{"compound": "ordered CdS₀.₂₅Te₀.₇₅", "space_group": "Amm2, #38", "system": "Se_S defect, sublattice concentration 1/4", "method": "r²SCANh", "calculated largest energy gap near the Fermi level [eV]": 1.187, "calculated highest occupied to lowest unoccupied eigenvalue gap [eV]": 1.187}
{"compound": "InGa₆As₇", "space_group": "Imm2, #44", "system": "Sb_As defect (site 4 of 4), sublattice concentration 1/14", "method": "GLLB-SC", "calculated largest energy gap near the Fermi level [eV]": 0.589, "calculated highest occupied to lowest unoccupied eigenvalue gap [eV]": 0.589}
{"compound": "YCoF₅", "space_group": "C2/c, #15", "system": "O_F defect (2-fold site), sublattice concentration 1/20", "method": "r²SCAN", "calculated largest energy gap near the Fermi level [eV]": 0.993, "calculated highest occupied to lowest unoccupied eigenvalue gap [eV]": 0.553}
{"compound": "orthorhombic perovskite lanthanum indate", "system": "Si_In defect, sublattice concentration 1/8", "method": "vdW-DF2", "calculated largest energy gap near the Fermi level [eV]": 2.668, "calculated highest occupied to lowest unoccupied eigenvalue gap [eV]": 0.000}